Calculated properties

LAK on r2SCAN geometries gives an O atom (bonded to 1 Ga and 3 Zn; 2.81 Å from the defect) at an O vacancy with one H 2.9 Å away (charge -1; as H on metal; the missing O was bonded to 4 Zn; the metals nearest to the vacant site are Zn at 1.1 Å, Zn at 1.6 Å, Zn at 2.2 Å, Zn at 3.2 Å and Zn at 3.3 Å) in amorphous mixed oxide of indium, gallium and zinc in the atomic proportions 1:1:4 (remark: such values missed their lab check; a learned potential made the glass; metals trap two of the electrons, and in HSE06 such forms are almost never as stable as charge +1; includes a lasting rearrangement of the glass) a ¹⁷O quadrupolar coupling constant C_Q of -1.82 MHz.